First-principles data

When a phosphorus atom occupying a nitrogen lattice site (site 4 of 6) in Sc<sub>2</sub>In<sub>3</sub>AlN<sub>6</sub> (Pmm2, #25) (1 out of 12) is calculated with r²SCAN, the ΔE<sub>sub</sub> is 2.84 eV. When the BaSrPt<sub>2</sub>Ga<sub>2</sub> (11-20) surface (P-3m1, #164) (t<sub>film</sub> = 10.9 Å) is calculated with optB88-vdW (remark: doubtful: it includes the strain energy of another functional's geometry), the E<sub>surf</sub> is 0.90 J/m². When a (110)-oriented film of Y<sub>2</sub>PtIn (around 10 Å in thickness, indices relative to the ordered structure's axes, outermost In exchanged for Al) is calculated with rev-vdW-DF2, the electron work function is 3.54 eV. When CaCu<sub>2</sub>O<sub>3</sub> (Pmmn, #59) is calculated with GGA-PBEsol, the mean atomic volume is 12.1 A^3/atom.